When the gas-phase dissociative ionization e⁻ + RhCp(SMe2) → RhCp + Me2S⁺ + 2 e⁻ is calculated with B2GP-PLYP-D3(BJ)//ωB97X-D3(BJ) (remark: not checked against measurements; a ground state's spin is unsure), the 0 K thermochemical limit for the reaction is 9.96 eV.
We ran PBE0-D3(BJ)//ωB97X-D3(BJ) on the gas-phase conversion of Al(C2H5)3 to Al(C2H5)2I via protonolysis by HI with release of C2H6 and found that its enthalpy of reaction at 298 K is -176.4 kJ mol⁻¹.
We ran r²SCAN+rVV10//rev-vdW-DF2 on H2O on the Al/Co-terminated (110) surface of CoAl (remark: the same calculation in rev-vdW-DF2 missed its lab check; the slab's lower magnetic state isn't used) and found that its adsorption energy E_ads (negative = bound) is -0.48 eV.
We ran RPBE on a threefold-coordinated Si atom (O_3≡Si•) near the interface of SiO2 on Si(001) (model 4) (3.3 Å into the amorphous SiO2 from interface 1, total charge 0, reaction: Si• + H2 → Si-H + H) (remark: one path at one site in one model; the same calculation in HSE06 missed its lab check) and found that its initial-state energy on the reaction path, measured from the bare neutral dangling bond and isolated H2 is 0.31 eV, its transition-state energy relative to the isolated neutral dangling bond and gas-phase H2 is 0.93 eV and its reaction energy ΔEr with non-interacting reactants and non-interacting products is 0.55 eV.
When the reaction [C5H5N]H* + Ru(EtCp)2 → [C5H5N]Ru(EtCp)* + EtCpH (Ru(EtCp)2 = bis(ethylcyclopentadienyl)ruthenium) at a full inhibitor layer of pyridine (bound by pyridine + H* → C5H6N*; 1.4 per nm²) on amorphous TiO2 with 4.1 OH per nm² (1.46 nm² cell, gas at 10 Pa) is calculated with transition-state theory on r²SCAN+rVV10 (remark: not checked against measurements; one patch of a glass that a learned potential made; the reference layer relaxed to a lower form; with estimated vibrations), the log10 of the frequency factor for reaction of the adsorbed molecule in s⁻¹ at 250 °C is 12.7 and the log10 k_fwd (k_fwd in s⁻¹, adsorbed reactant) at 250 °C is -11.9.
When the reaction SiCl(OH)2(g) + e⁻ → SiCl(OH)⁺(g) + OH⁻(g) + e⁻ is calculated with CCSD(T)//ωB97X-D3(BJ) (remark: not checked against measurements), the 0 K thermochemical limit for the reaction is 11.09 eV.
When an O atom (bonded to 2 In and 1 Ga at 1.85 to 2.15 Å) in underdense amorphous InGaZnO4 of density 5.24 g/cm³ (non-defective cell, melt-quench realization 5) is calculated with r2SCAN (remark: such values missed their lab check; a learned potential made the glass), the ¹⁷O quadrupole coupling constant (C_Q) is 3.40 MHz and the quadrupole asymmetry parameter η is 0.12.
When thermal ALD of Rh on Rh(111) from Rh(Me-amd)(CO)2, then H2O2 (doses: 10 Pa for 2 s then 100 Pa for 10 s, with 5 s purges, Me-amd: N,N'-dimethylacetamidinate) is calculated with a mean-field microkinetic model on r²SCAN+rVV10//rev-vdW-DF2 (worse than guessing on published processes) (remark: this model missed its lab check; depends on steps whose barriers are unknown; the model has no sink for the precursor's carbon, so any that stays limits growth; no sign that the precursor is stable; the slab's lower magnetic state isn't used), the atomic layer deposition window, upper temperature (scanned 50–400 °C) is 300 °C.
When InCuPt2 in P4/mmm (structure optimized with r2SCAN) is calculated with LAK, the average carrier speed at the Fermi level is 8.59 ×10⁵ m/s.
We ran r²SCAN+rVV10 on the reaction aniline → NHPh* + H* (by N-H scission) on clean Cu(110) surface (1.08 nm² supercell) and found that its N–H separation at the saddle point for the bond that breaks is 1.49 Å, its TS imaginary frequency (lower bound) is 1228 cm-1 and its ZPE(TS) − ZPE(separated reactants) is -0.26 eV.
We ran LAK on r²SCAN geometries on a Ga atom (neighbours O at 1.79, 1.89, 1.89 and 1.89 Å; nearest metal Ga at 2.84 Å; 4.25 Å from the defect) at an O vacancy (charge +1; the missing O was bonded to 3 Ga; nearest metals Ga at 1.8 Å, Ga at 1.9 Å, Ga at 2.7 Å, Ga at 3.4 Å and Zn at 3.4 Å) in amorphous ternary oxide containing gallium and zinc in a mole ratio of 2 to 1 (remark: a learned potential made the glass; this form is never the stable one in HSE06) and found that its spin-up minus spin-down s-electron count in the atomic PAW sphere is 0.004 electrons, its on-site p spin magnetisation within the PAW radius is 0.004 electrons and its net spin of d character in the atom's projector augmented-wave sphere is 0.001 electrons.
We ran RPBE//r²SCAN+rVV10 on the reaction SiHCl3(g) → SiHCl2* + Cl* (dissociative adsorption) at the two atoms of one dimer (bare Si and bare Si) on pseudomorphic Si0.75Ge0.25(001)-2×1 on the Si lattice (−1.0% strain), with co-adsorbed H on sites surrounding the reaction site (2.36 nm² surface cell) (remark: not checked against measurements; one random arrangement of the alloy) and found that its adsorption energy before reaction (negative if bound) is 0.17 eV and its E(product) − E(separated reactants) is -1.48 eV.
When the Be + Pt system (two neutral atoms in free space) (spin treatment: unrestricted, state: lowest found) is calculated with scalar-relativistic CCSD(T) (remark: unlike r2SCAN's), the N↑ − N↓ at 0.2 Å separation is 0.00 and the N↑ − N↓ at 0.25 Å separation is 0.00.
We ran optB88-vdW//r²SCAN+rVV10 on bis(cyclopentadienyl)ruthenium adsorbed on a full inhibitor layer of bis(dimethylamino)dimethylsilane (bound by SiMe2(NMe2)2 → SiC4H12N* + C2H6N*; 1.1 per nm²), less one molecule per cell, on clean (100)-oriented TiN surface (1.78 nm² supercell) (remark: not checked against measurements) and found that its ΔE_ads for the molecularly adsorbed state (negative = stable) is -0.88 eV.
We ran r²SCAN+rVV10 on the reaction Si(OH)(OtBu)3 → C12H27O4Si* + H* (by O-H scission, opening one of the surface's Si-N bonds; Si(OH)(OtBu)3 = tris(tert-butoxy)(hydroxy)silane) on amorphous Si3N4 with 4.3 NH2 and 4.3 NH per 100 Å² of surface (1.16 nm² supercell) (remark: not checked against measurements; its edge-sharing tetrahedra may be unusually reactive; one patch of a glass that a learned potential made; the slab has a lower form) and found that its ΔE_rxn (separated reactants → adsorbed products, surface annealed) is -1.85 eV.
When an isolated slab with 6 metal-atom layers built from bulk P21/c ZrO2 in the (001) orientation (NH3 coverage of 1 per 27 Å² on each side) is calculated with one-shot HSE06 on r²SCAN+rVV10 orbitals and geometries (remark: not checked against measurements; sensitive to the arrangement of H; the k-mesh can miss a band edge), the E_vac − E_CBM(bulk) averaged over both faces is 1.92 eV.
When gaseous AlCl2(dmp) (name: dichloro(3-dimethylaminopropyl)aluminium) is calculated with ωB97M-V//ωB97X-D3(BJ), the contribution of carbon 2p atomic orbitals to the molecular orbital that loses an electron on vertical ionization is 58 %, the contribution of chlorine 3p atomic orbitals to the molecular orbital that loses an electron on vertical ionization is 20 %, the contribution of hydrogen 1s atomic orbitals to the molecular orbital that loses an electron on vertical ionization is 7 %, the contribution of nitrogen 2p atomic orbitals to the molecular orbital that loses an electron on vertical ionization is 4 % and the √⟨r²⟩ of the orbital emptied upon vertical ionization is 2.0 Å.
We ran ωB97M-V//r²SCAN+rVV10 on MoOCl4 on amorphous SiO2 carrying OSiMe3 and OH at 2.1 and 2.1 per nm², respectively (not dissociated, surface concentration 0.69E14 cm-2) (remark: not checked against measurements; one small patch, and a learned potential made the glass; the surface is metastable, as it has a lower form) and found that its adsorption energy (negative if bound) is -0.65 eV.
We ran HSE06 on r²SCAN+rVV10 geometries on Pca2₁ Hf0.5Zr0.5O2 with 6.25% Be on cation sites, compensated by vacancies on 3.12% of O sites (stress-free, one Hf15Zr15Be2O62 SQS, homogeneous ferroelectric reversal along the tetragonal-mediated path) (remark: not checked against measurements; the tetragonal structure is distorted; the reversed state isn't stable) and found that its barrier toward the tetragonal phase is 23.8 meV per formula unit.
We ran harmonic transition-state theory on r²SCAN+rVV10//rev-vdW-DF2 on the H-transfer step from adsorbed CH2NH2 to the Ru(10-11) surface, CH2NH2* → CH2NH* + H* (remark: the same calculation in rev-vdW-DF2 missed its lab check on barriers) and found that its log10(k1/s⁻¹), forward step, T = 200 °C is 6.0, its log10(k1/s⁻¹), forward step, T = 300 °C is 7.2, its log10(k1/s⁻¹), forward step, T = 400 °C is 8.0 and its log10 of the reverse rate constant in s⁻¹ at 300 °C, per site at unit coverages is 0.2.
We ran LC-ωPBE-D3(BJ)/SMD//B3LYP-D4 on aqueous-phase Si–N bond breaking by HCl in silicon nitride modeled by the Si(NHSiH3)2(OH)-NHSiH3 cluster (1 M pre-complexed etchant, +3 explicit H2O, associative route) (remark: this method missed its lab check) and found that its G(reactant complex) − G(separated reactants) at 25 °C is 3.5 kJ mol⁻¹, its ΔG_TS1 relative to the sum of the isolated reactants (Si–Cl bond making, T = 25 °C) is 42.1 kJ mol⁻¹, its ΔG(INT) vs. separated reactants (adduct, 25 °C) is 34.3 kJ mol⁻¹, its Gibbs energy at 25 °C of the second transition state, where the silicon–nitrogen bond breaks, referenced to infinitely separated reactants is 47.1 kJ mol⁻¹ and its ΔG of the product complex vs. separated reactants (25 °C) is 15.0 kJ mol⁻¹.
When the reaction Si-Si + H2O → Si-OH + H-Si of one molecule with one Si-Si bond in hydrogenated silicon-rich silicon nitride (SRN, a-SiN:H, H atomic fraction 13%) represented by Si52N56H16 (at one 2.37 Å bond picked for a low product, with the attacked Si bonded to 3 N and 1 Si, and the leaving Si to 3 N and 1 Si at angles of 98°, 98° and 117° to the bond) is calculated with r²SCAN on r²SCAN+rVV10 geometries (remark: the same calculation in r2SCAN+rVV10 missed its lab check on reaction energies; the glass is a bond-switching model), the reaction energy ΔE referenced to the isolated molecule and the bare glass, negative if favorable is -2.84 eV.
When the gas-phase dissociative ionization e⁻ + Ru(acac) → Ru + acac⁺ (rearranged) + 2 e⁻ (acac: acetylacetonato) is calculated with PBE0-D3(BJ)//ωB97X-D3(BJ) (remark: not checked against measurements; a ground state's spin is unsure; an atom's spin-orbit lowering may be too small), the 0 K thermochemical limit for the reaction is 11.58 eV.
When the gas-phase dissociative electron attachment e⁻ + HfMe(NMe2)2 → HfMe(NMe2) + NMe2⁻ is calculated with B2GP-PLYP-D3(BJ)//ωB97X-D3(BJ) (remark: not checked against measurements; the spin-orbit correction may lower a closed shell slightly too much), the 0 K thermochemical limit for the reaction is 3.45 eV.
We ran DD-PBE0 on N_O in amorphous In-Ga oxide (In:Ga = 1:1) (on a host O site, original nearest neighbours Ga (1.88 Å), Ga (1.90 Å) and In (2.18 Å)) (remark: a learned potential made the glass; not checked against measurements, and a related check on crystals missed; a single hole may be bound too weakly; one site in one model; may include the glass's own relaxation) and found that its (+/0) charge transition level below the CBM is 0.58 eV, its (0/-) charge transition level below the CBM is 1.46 eV, its (+/0) charge transition level above the VBM is 2.94 eV and its (0/-) charge transition level above the VBM is 2.06 eV.
When N2H4 on a Si(100)-(2×1) slab whose dimer atoms each carry one H (not dissociated, surface concentration 0.85E14 cm-2) is calculated with r²SCAN+rVV10, the nearest nonbonded approach of adsorbate H to surface H is 2.19 Å, the largest change in d(N–H) from the free to the adsorbed molecule is 0.006 Å and the largest change in N-N bond length on adsorption is -0.002 Å.
When a C atom (in C5H8O2; bonded to O and 2 C, and to Ge of the surface) of reacted acetylacetone (enol) (inserted into a surface Ge-Si bond) on Si0.5Ge0.5(100), with OH on each dimer's Si and H on its Ge, on alternate sides of the row (coverage 0.82 per nm²) is calculated with PBEsol ΔSCF on r²SCAN+rVV10 geometries (remark: one random arrangement of the alloy; other products may be lower), the C 1s core-level binding energy (CLBE, from the surface's pre-adsorption vacuum level, aligned to one measured peak) is 290.54 eV.
We ran r2SCAN on an In atom (bonded to 6 O; to 5 O without the defect; 4.00 Å from the defect) at an O vacancy holding two H (charge 0; as two H on metals; the missing O was bonded to 3 In; nearest metals In at 2.0 Å, In at 2.2 Å, In at 2.3 Å, Ga at 3.0 Å and Zn at 3.1 Å) in amorphous In-Ga-Zn-O (In:Ga:Zn = 4:2:3) (remark: such values missed their lab check, which had only other elements; a learned potential made the glass) and found that its ¹¹⁵In NMR quadrupolar coupling parameter C_Q is -284 MHz and its quadrupole asymmetry parameter η is 0.67.
We ran optB88-vdW//rev-vdW-DF2 on C-covered Mo3Si(110) surface with Si termination (atomic C adlayer) (surface cell area 1.35 nm²) (remark: not checked against measurements; lies above a mixture of thinner and denser layers in rev-vdW-DF2) and found that its average formation energy per adsorbate with respect to CH4 and H2 gases, 3.0 adsorbates/nm² is 2.43 eV.
When Be_Al in wurtzite AlN in P63mc (most favourable atomic arrangement for each defect charge) is calculated with HSE06 (remark: not checked against measurements), the (0/-) charge transition level above the VBM is 0.99 eV, the rate of change with pressure of ET − EV for the (0/-1) level is -13 meV/GPa and the pressure coefficient of the energy separation from the (0/-1) level up to the CBM is 57 meV/GPa.
We ran ωB97X-D3(BJ) on gaseous Si(nPr)(OMe) (name: methoxo(propyl)silicon) and found that its ZPE correction is 3.728 eV.
We ran HSE06 on C on Al's site next to a vacancy of Al in alpha-Al2O3 in R-3c (charge +2, spin 2, about C1 symmetry, nucleus: O with 3 Al at 1.89 to 1.98 Å, with the most spin, mean of 2 alike) (remark: the ground state is unsure) and found that its spin-up minus spin-down p occupation in the atom's PAW sphere is 0.645 electrons.